Computed values

Q: What does harmonic transition-state theory on RPBE//rev-vdW-DF2 give for the reaction Ru(chd)(CO)3* + O* → Ru(cyclo[CH2CHCHCHCHCH])(CO)3* + OH* on Ru(0001) precovered with 5.0 O per nm² (1.59 nm² cell, chd: 1,3-cyclohexadiene) (remark: may be too fast, as any rise to the separated fragments isn't counted)?
A: The log10 of the forward reaction rate per site in s⁻¹ at unit coverages and 200 °C is 1.6, the log10 of the forward reaction rate per site in s⁻¹ at unit coverages and 300 °C is 3.8 and the log10 of the forward reaction rate per site in s⁻¹ at unit coverages and 400 °C is 5.4.

Q: What does harmonic transition-state theory on r2SCAN+rVV10//rev-vdW-DF2 give for the reaction CH3C(O)CC(CH)O* → CH2C(O)CC(CH)O* + H* on Mo(110) (remark: the same calculation in rev-vdW-DF2 missed its lab check on barriers)?
A: The log10 of the forward rate coefficient in s⁻¹ at 200 °C is 4.7, the log10 of the forward rate coefficient in s⁻¹ at 300 °C is 6.1, the log10 of the forward rate coefficient in s⁻¹ at 400 °C is 7.1 and the 300 °C reverse rate constant per site at unit coverages, log10(k/s⁻¹) is 4.4.